Calculated properties

MgCO3·3H2O nesquehonite / r2SCAN+rVV10 / linear pressure coefficient of E_g 138 meV/GPa / theoretical slope of E_g versus the natural logarithm of volume -5.40 eV / theoretical logarithmic volume derivative of the minimum direct bandgap -5.39 eV / B 39.2 GPa
rhombohedral lithium hexafluoroaurate (space group R-3, No. 148) / DFT (r2SCAN) / linear pressure coefficient of E_g -4.4 meV/GPa / theoretical slope of E_g versus the natural logarithm of volume 0.11 eV / theoretical logarithmic volume derivative of the minimum direct bandgap -0.35 eV / B 24.4 GPa
monoclinic Ga2SrGeO6 (space group C2/c, No. 15) / DFT (r2SCAN) / linear pressure coefficient of E_g 15.4 meV/GPa / theoretical slope of E_g versus the natural logarithm of volume -0.99 eV / theoretical logarithmic volume derivative of the minimum direct bandgap -0.64 eV / B 63.9 GPa
SrGa2Se2S2 (space group Cccm) / r2SCAN+rVV10 / linear pressure coefficient of E_g -10.6 meV/GPa / theoretical slope of E_g versus the natural logarithm of volume 0.40 eV / theoretical logarithmic volume derivative of the minimum direct bandgap -0.11 eV / B 37.9 GPa
orthorhombic cesium tetrabromothallate (space group P212121, No. 19) / r2SCAN+rVV10 / linear pressure coefficient of E_g -185 meV/GPa / theoretical slope of E_g versus the natural logarithm of volume 2.16 eV / theoretical logarithmic volume derivative of the minimum direct bandgap 2.16 eV / B 11.7 GPa
orthorhombic SnKAsS5 (space group Pbam, No. 55) / r2SCAN+rVV10 / linear pressure coefficient of E_g -12.3 meV/GPa / theoretical slope of E_g versus the natural logarithm of volume 0.25 eV / theoretical logarithmic volume derivative of the minimum direct bandgap 0.34 eV / B 20.7 GPa
orthorhombic InLaTe2 (space group Amm2, No. 38) / r2SCAN+rVV10 / linear pressure coefficient of E_g -15.6 meV/GPa / theoretical slope of E_g versus the natural logarithm of volume 0.81 eV / theoretical logarithmic volume derivative of the minimum direct bandgap 0.00 eV / B 51.9 GPa
triclinic CsC2N7O6 (space group P-1, No. 2) / DFT (r2SCAN) / linear pressure coefficient of E_g -150 meV/GPa / theoretical slope of E_g versus the natural logarithm of volume 1.34 eV / theoretical logarithmic volume derivative of the minimum direct bandgap 1.15 eV / B 8.9 GPa